{"formula": "bilayer of boron phosphide on WSSe (Se-W-S from the bottom) in AbA Cb stacking", "case": "registry given bottom first, anions in caps, strained to a shared lattice constant a", "xc": "rev-vdW-DF2", "remark": "not checked against measurements", "computed electronic band gap [eV]": 0.9}
{"formula": "lone HCl molecule on free-standing graphene with a one-ring nanopore of six missing atoms", "case": "split apart and chemisorbed", "xc": "r2SCAN+rVV10", "remark": "one such state, which may not be the lowest", "maximum displacement of the membrane atoms [Å]": 0.09, "total magnetic moment [μB]": 0.00, "m_opp,max within the PAW sphere [μB]": 0.56, "μ_max (PAW sphere) [μB]": 0.56}
{"formula": "gaseous GaCl2(NiPr2)", "case": "name: dichloro(diisopropylamido)gallium", "xc": "ωB97M-V without VV10//ωB97X-D3(BJ)", "permanent electric dipole moment [D]": 3.19}
{"formula": "amorphous multicomponent oxide with In, Ga and Zn cations in a mole ratio of 1:2:1", "case": "nearest metal to an H on metal at an O vacancy holding one H (charge -1; with two electrons trapped on metals)", "xc": "LAK on r2SCAN geometries", "remark": "such values missed their lab check, which had only other elements; a learned potential made the glass; some sites may ionize in a larger cell; most sites are probably less stable than at charge +1", "site-averaged magnitude of C_Q for ¹¹⁵In (4 sites with In in that position) [MHz]": 316, "unsigned quadrupolar coupling C_Q of the ¹¹⁵In nucleus, lowest value among 4 sites where the species is In [MHz]": 187, "highest absolute value of C_Q(¹¹⁵In) across 4 sites occupied by indium [MHz]": 409, "1σ width of the distribution of indium-115 quadrupolar coupling (C_Q) magnitudes over 4 In sites [MHz]": 93}
{"formula": "Al4Sb3As", "sg": "P-43m", "case": "interstitial palladium atom, ordered alloy", "xc": "r2SCAN+rVV10 with HSE06 band edges", "remark": "a lower state may be missing; unreliable, as a larger cell changes the relaxation energy greatly", "Franck–Condon shift for electron capture at charge +1 [eV]": 0.24}
{"formula": "HCHO(ads) → HCO(ads) + H(ads) on Me-amd-precovered (3.1 nm⁻²) Ru(0001)", "case": "1.59 nm² cell, Me-amd: N,N'-dimethylacetamidinate", "xc": "r2SCAN+rVV10//rev-vdW-DF2", "remark": "the same calculation in rev-vdW-DF2 missed its lab check on clean surfaces' barriers; an adsorbed state may be short-lived", "reverse activation energy relative to the separately adsorbed products [eV]": 0.59}
{"formula": "interstitial Rh atom in organosilicate glass (SiCOH) with one methyl per three Si atoms", "case": "in charge state +2, EF = (E_VBM + E_CBM)/2, averaged over the most favourable site per cell", "xc": "DD-PBE0 on r2SCAN geometries", "remark": "not checked against measurements; the glass is a bond-switching model", "formation energy with μ_Rh set to the energy of an isolated Rh atom [eV]": 0.73}
{"formula": "H-terminated Si(100)-(2×1) (one H per dimer atom)", "case": "band of the antisymmetric deformation of CH3 bonded to C (mixed with the C-O stretch of O bonded to C and Ir; 9 modes per cell) at the reacting site after the step Si-H* + Ir(acac)3 → Si-Ir(acac)2* + Hacac, 1.2 nm² surface cell", "xc": "r2SCAN+rVV10", "remark": "the product may have lower forms", "harmonic band position averaged over modes with intensities as weights [cm⁻¹]": 1457, "harmonic frequency of the deuterated isotopologue (D replacing H) [cm⁻¹]": 1046}
{"formula": "NbSi2", "sg": "P6222", "case": "silver replacing niobium, chemical potentials bounded by the elemental phases or spontaneous vacancy formation, competing compounds not considered", "xc": "RPBE on r2SCAN geometries", "remark": "not checked against measurements", "dissolution energy of Ag from bulk Ag (Nb-rich) [eV]": 3.71, "dissolution energy of Ag from bulk Ag (Si-rich) [eV]": 2.13}
{"formula": "monoclinic HfO2", "case": "lutetium replacing hafnium next to tin replacing hafnium, charge +1, spin 1, about C1 symmetry, nucleus: O with 3 Hf at 2.03 to 2.16 Å, 2.79 Å from the atom with the most spin", "xc": "PBEsol on HSE06 geometries", "¹⁷O A_iso [MHz]": -1.96, "electron–nuclear dipolar coupling constant T for ¹⁷O (A∥ = A_iso + 2T) [MHz]": -5.38, "¹⁷O quadrupole coupling constant [MHz]": -1.14, "N↑ − N↓ in the atom's Voronoi cell [electrons]": 0.068}
{"formula": "amorphous multicomponent oxide with In, Ga and Zn cations in a mole ratio of 1:4:1", "case": "O atom (bonded to 1 In and 2 Ga; 3.57 Å from the defect) at interstitial H (charge +1; as a hydroxyl; nearest metals Ga at 2.4 Å, In at 2.7 Å, Ga at 3.0 Å, Zn at 3.1 Å and Ga at 3.4 Å)", "xc": "HSE06 on r2SCAN geometries", "remark": "such values missed their lab check; a learned potential made the glass", "¹⁷O C_Q [MHz]": 6.41}
{"formula": "rutile SnO2", "case": "gallium replacing tin next to indium replacing tin, charge -1, spin 1/2, about Cs symmetry, nucleus: O with 1 Ga at 2.13 Å, 1 Sn at 2.16 Å and 1 In at 2.28 Å, with the most spin", "xc": "HSE", "¹⁷O A_iso [MHz]": -51.0, "electron–nuclear dipolar coupling constant T for ¹⁷O (A∥ = A_iso + 2T) [MHz]": -133, "¹⁷O quadrupole coupling constant [MHz]": -13.8, "η_EFG": 0.25, "N↑ − N↓ in the atom's Voronoi cell [electrons]": 0.917, "s-projected spin magnetization within the atom's PAW sphere [electrons]": 0.013}
{"formula": "AlN", "case": "gallium replacing aluminum next to an aluminum vacancy, charge -2, spin 1/2, about Cs symmetry, nucleus: N with 3 Al at 1.79 to 1.80 Å, 3.48 Å from the atom with the most spin, mean of 2 alike", "xc": "HSE", "principal component of A(¹⁴N) with the smallest absolute value [MHz]": 0.55, "nitrogen-14 hyperfine interaction tensor eigenvalue with the middle absolute value [MHz]": 0.56, "A(¹⁴N) principal value (largest in magnitude) [MHz]": 5.00, "core-polarization contribution to the ¹⁴N isotropic hyperfine coupling constant [MHz]": -1.37}
{"formula": "MgZnO2", "sg": "Pmc21", "case": "silver replacing magnesium, ordered alloy", "xc": "r2SCAN with HSE06 band edges", "remark": "a further charge may be stable; this method missed its lab check", "q_max (stable charge states) [e]": 1, "lowest stable charge state [e]": -1}
{"formula": "bare Co(0001)", "case": "Cl atom (in Cl2Mo; bonded to Mo, and to Co of the surface; one of 2 alike) of the adsorbed product of the step MoCl3* → MoCl2* + Cl* (earlier: MoCl5 dissociates at its bond to Cl, then the fragment gives Cl to the face), coverage 1.19 per nm²", "xc": "r2SCAN ΔSCF on r2SCAN+rVV10 geometries", "remark": "not checked against measurements; the product may have lower forms", "ΔBE(Cl 2p3/2) vs. Cl bonded to H in HCl(g) (adsorbate-free surface work function Φ added) [eV]": -3.78, "Cl 2p3/2 BE shift, initial-state part (adsorbate-free surface WF added, reference: Cl bonded to H in gas-phase HCl) [eV]": 0.45, "Cl 2p3/2 BE shift due to final-state effects, referenced to Cl bound to H in HCl vapor (WF of the adsorbate-free surface added to the BE) [eV]": -4.23}
{"formula": "O vacancy with added F near the amorphous HfO2/amorphous Al2O3 interface", "case": "5.5 Å from interface 1 on the amorphous HfO2 side", "xc": "r²SCAN", "remark": "one site in one model; includes a wider rearrangement of the stack; not checked against measurements", "EB, positive when bound, relative to interstitial F 5.2 Å deep in amorphous HfO2, EF = E_CBM of amorphous HfO2 [eV]": -0.71}
{"formula": "cubic BAs", "sg": "F-43m", "case": "interstitial phosphorus atom, net charge +1 e", "xc": "r²SCAN", "P self-force constant along the softest principal axis [eV/Å²]": 11.3, "on-site IFC of P (intermediate axis) [eV/Å²]": 19.7, "on-site spring constant k_max of phosphorus in the direction of greatest stiffness [eV/Å²]": 28.5}
{"formula": "homogeneous gas reaction in which BBr3 and SiCl(CH3)3 swap ligands to yield BBr2Cl and SiBr(CH3)3", "xc": "ωB97X-D3(BJ)", "d(B–Cl) of the new bond in the first product [Å]": 1.73, "Mayer bond order of the first product's new boron–chlorine bond": 1.36, "Hirshfeld partial charge on the B atom of the first product [e]": 0.11, "newly formed Si–Br bond distance in product 2 [Å]": 2.24, "Mayer bond order of the new Si-Br bond in the second product": 1.06, "Hirshfeld charge of the silicon atom in the second product [e]": 0.37}
{"formula": "the reaction Mo(PF3)6* → Mo(PF3)5* + PF3* on Mo(110) precovered with 6.8 O per nm²", "case": "1.75 nm² cell", "xc": "rev-vdW-DF2", "remark": "this method missed its lab check on clean surfaces' barriers; a bond is so stretched that an adsorbate may be little more than its pieces", "reverse activation energy relative to the separately adsorbed products [eV]": 2.24}
{"formula": "SiMe3(NHSiMe3) adsorbed on Ge(100)-(2×1), with one OH and one H on each dimer, and every OH on the same side of the row", "case": "associative (non-dissociative) adsorption at 0.78 nm⁻²", "xc": "rev-vdW-DF2//r2SCAN+rVV10", "remark": "not checked against measurements", "adsorption energy E_ads (negative = exothermic) [eV]": -0.86}
{"formula": "InGaZnO4 (amorphous)", "case": "In atom (bonded to 6 O; 3.92 Å from the defect) at an O vacancy (charge +2; the missing O was bonded to 2 Ga and 1 Zn; nearest metals Zn at 2.1 Å, Ga at 2.4 Å, Zn at 2.9 Å, Ga at 2.9 Å and In at 3.1 Å)", "xc": "r²SCAN", "remark": "not checked against measurements; a learned potential made the glass; without the cell's charged background, about 0.2 eV higher per unit of positive charge; with the core hole its sign may differ", "initial-state ΔBE(In 1s) vs. the In mean in the defect-free film [eV]": -0.43, "initial-state In 1s core-level binding energy shift relative to the same atom in the defect-free structure [eV]": 0.04}
{"formula": "β-Si3N4", "sg": "P63/m", "case": "Si on N's site next to Ti on Si's site, charge 0, spin 1/2, on the N site with 3 Si at a mean 1.73 Å, about Cs symmetry, nucleus: Si with 4 N at 1.72 to 1.73 Å, 3.53 Å from the atom with the most spin, mean of 2 alike", "xc": "HSE", "N↑ − N↓ in the atom's Voronoi cell [electrons]": 0.004, "s-projected spin magnetization within the atom's PAW sphere [electrons]": 0.001, "p-orbital spin population in the atom's PAW sphere [electrons]": 0.001}
{"formula": "transition state in the aqueous cleavage of the Sn-O bond of Sn(OH)3-OSn(OH)2CH3 (a cluster model of a tin-oxo resist) by acid hydrolysis with H3O⁺", "case": "3 further explicit waters, etchant at 1 mol/L, hydrolysis; at this point: Sn-O breaks", "xc": "B3LYP-D4/C-PCM", "magnitude of the imaginary vibrational frequency [cm⁻¹]": 51}
{"formula": "hexagonal La2O3", "case": "germanium replacing lanthanum next to nitrogen replacing oxygen, charge +1, spin 1/2, on the O site with 4 La at a mean 2.39 Å, about C1 symmetry, nucleus: La with 6 O at 2.36 to 2.69 Å and 1 N at 2.73 Å, 2.73 Å from the atom with the most spin", "xc": "PBEsol on HSE06 geometries", "remark": "this charge is never the stable one", "N↑ − N↓ in the atom's Voronoi cell [electrons]": 0.015}
{"formula": "amorphous Ga-Zn oxide (Ga:Zn = 1:1)", "case": "O atom (bonded to 2 Ga and 1 Zn; 2.75 Å from the defect) at an O vacancy holding two H (charge 0; as two H on metals; the missing O was bonded to 2 Ga and 1 Zn; nearest metals Ga at 1.8 Å, Ga at 2.1 Å, Zn at 2.1 Å, Ga at 3.5 Å and Zn at 3.7 Å)", "xc": "r²SCAN", "remark": "not checked against measurements; a learned potential made the glass; with the core hole its sign may differ", "initial-state ΔBE(O 1s) vs. the O mean in the defect-free film [eV]": 0.06, "initial-state O 1s core-level binding energy shift relative to the same atom in the defect-free structure [eV]": 0.10}
{"formula": "dissociation of adsorbed Al(acac)(CH3)2 into adsorbed Al(acac)(CH3) and CH3 on Rh(100)", "case": "acac: acetylacetonate", "xc": "optB88-vdW//rev-vdW-DF2", "remark": "this method puts whole depositions too far uphill", "ΔE_rxn (species adsorbed separately) [eV]": -0.52}
{"formula": "Q³ α-cristobalite SiO2(101) surface (4.9 SiOH nm⁻²)", "case": "band of the Hf-O stretch of OH bonded to Hf (one mode per cell) at the reacting site before the step Hf-O-H* + Zr(NMe2)4 → Hf-O-Zr(NMe2)3* + HNMe2 (earlier: HfCl4 binds at O-H and loses Cl as HCl, then H2O replaces the grafted group's Cl with OH, releasing HCl (three times)), 1.6 nm² surface cell", "xc": "rev-vdW-DF2", "average length of the stretching bonds [Å]": 1.925}
{"formula": "diffusion of the pair of substitutional W and a vacancy on Al sites in bulk Al3Sc", "xc": "r²SCAN", "remark": "this method missed its lab check", "migration energy [eV]": 2.34}
{"formula": "atomic Ni adsorbed on Ni-terminated δ-Ni2Si(100) (axes b < a < c) precovered with 1.9 PF3 per nm²", "case": "1.05 nm² cell", "xc": "rev-vdW-DF2", "sum of net atomic Bader charges over the adsorbate [e]": -0.07, "adsorption-induced work function shift Δφ [eV]": -0.04, "maximum harmonic vibrational wavenumber of the adsorbate [cm⁻¹]": 207}
{"formula": "H interstitial in amorphous In-Ga-Zn-O (In:Ga:Zn = 1:3:2)", "case": "EF at CBM, ½H2 as reference state, 168-atom structure no. 3", "xc": "HSE", "remark": "a learned potential made the glass; the activation energy is too high, to judge by measurements", "combined formation (lowest) and long-range migration energy, E_f + Eb, in the +1 charge state [eV]": 0.57}
{"formula": "hydroxylated β-Ga2O3(010), with 5.8 terminal OH and 5.8 bridging OH per nm²", "case": "Ga atom (in C4H10GaO3; bonded to 2 C, and to 2 O of the surface) of the adsorbed product of the step O-GaEt2* + O3 → O-GaEt(CH2CH2-OOOH)* (earlier: GaEt3 binds at O-H and loses Et as C2H6), coverage 0.73 per nm²", "xc": "HSE06 ΔSCF on r2SCAN+rVV10 geometries", "remark": "its lab check passed, but had no case like this; its calibration, in a metal, may not carry over; the product may have lower forms", "Ga 2p3/2 core ionization energy (relative to the vacuum level of the surface with no adsorbate, calibrated using one experimental peak) [eV]": 1122.12}
{"formula": "gaseous Zn(NEt2)2", "case": "name: bis(diethylamido)zinc", "xc": "binary-encounter-Bethe (BEB) theory on G0W0 levels//ωB97X-D3(BJ)", "remark": "this method missed its lab check", "peak value of the total electron ionisation cross-section Q_ion [Å²]": 31.6}